Formula, Symmetry, Theory, Bulk modulus [GPa]
Mo6ReIr, Pm-3, r2SCAN, 299